Computed values

HfZrO4 (Pc), Cu on Hf's site, polar orthorhombic phase, Hf and Zr in alternate (001) planes, charge -2, spin 1/2, about C1 symmetry, nucleus: Zr with 7 O at 2.02 to 2.37 Å, 3.62 Å from the atom with the most spin by DD-PBE0 on HSE06 geometries (remark: not checked against measurements) -> quadrupole coupling eQVzz/h of ⁹¹Zr 26.4 MHz